Computed values

- 3C-SiC, Au_Si center: DD-RSH-CAM (remark: spin-orbit coupling matters here, and is left out; less sure for a partly filled d or f shell; a charge may not be stable) ε(2+/+) − Ev 0.22 eV, Ec − ε(2+/+) 2.22 eV, ε(-/2-) − Ev 2.36 eV, Ec − ε(-/2-) 0.09 eV
- zincblende InP (space group F-43m), Au_In center, total spin moment of 1 μB in the -1 charge state and 0 μB in the -2 charge state: HISS (remark: this method missed its lab check) ε(-/2-) − Ev 0.98 eV, Ec − ε(-/2-) 0.74 eV
- monoclinic HfO2 (space group P21/c), Ti on Hf's site, in its lowest form at each charge: DD-r²SCAN (remark: not checked against measurements) ε(0/-) − Ev 4.09 eV, ∂(ε(0/-1) − E_VBM)/∂P 29 meV/GPa, linear pressure coefficient of E_CBM − ε(0/-1) -21 meV/GPa
- α-Si3N4 (space group P31c), interstitial B: G0W0@r²SCAN + r²SCAN relaxation energies (remark: a lower state may be missing; an unsure finite-size correction; the host's gap may be too narrow; not converged with the cell's size; not checked against measurements) ε(3+/2+) − Ev 1.96 eV
- zincblende Si0.5Ge0.5, Rh_Si center, ordered phase of the alloy, minimum-energy defect configuration at each q: DD-r²SCAN (remark: the same atoms are lower as another defect; not checked against measurements) ε(+/0) − Ev 0.50 eV, ∂(ε(+1/0) − E_VBM)/∂P -1 meV/GPa, linear pressure coefficient of E_CBM − ε(+1/0) -15 meV/GPa
- monoclinic ZrO2, Sn_Zr center, ground-state structure at each charge state q: HSEsol (remark: not checked against measurements) ε(+/0) − Ev 0.20 eV, ∂(ε(+1/0) − E_VBM)/∂P -2 meV/GPa, linear pressure coefficient of E_CBM − ε(+1/0) 8 meV/GPa
- Re_Mo defect in freestanding single-layer 2H-MoS2 at +4% biaxial strain: dielectric-dependent range-separated hybrid r²SCAN (remark: depends on the cell's size; such values missed their lab check) ε(+/0) − Ev 0.97 eV, Ec − ε(+/0) 0.79 eV, position of the +1/0 defect transition level relative to E_vac -5.39 eV
- substitutional CH2 on the Se site in a freestanding 2H-WSe2 monolayer: HSE06 (remark: such values missed their lab check) ε(0/-) − Ev 2.21 eV, Ec − ε(0/-) -0.14 eV, position of the 0/-1 defect transition level relative to E_vac -3.26 eV
- α-quartz SiO2 (space group P3221), P on Si's site: G0W0@r²SCAN + r²SCAN relaxation energies (remark: the host's gap may be too narrow; not converged with the cell's size; not checked against measurements) ε(+/-) − Ev 7.12 eV
- 2H-WS2 (space group P6_3/mmc), Bi_W center: HSE06 (remark: not converged with the cell's size; spin-orbit coupling matters here, and is left out; a charge may not be stable; a lower state may be missing; this method missed its lab check) ε(-/2-) − Ev 1.30 eV, Ec − ε(-/2-) 0.29 eV
- diamond cubic Si (space group Fd-3m), Sn on Si's site next to interstitial C, in its lowest form at each charge: HSE06 ε(0/-) − Ev 1.05 eV, ∂(ε(0/-1) − E_VBM)/∂P -8 meV/GPa, linear pressure coefficient of E_CBM − ε(0/-1) -10 meV/GPa
- α-GaN, N_Ga center, spin state with total moment 0 μB for defect charge 0 and 1 μB for defect charge -1, metastable form of the defect at charge 0: r2SCAN (remark: this method missed its lab check) ε(0/-) − Ev 1.76 eV, Ec − ε(0/-) 0.60 eV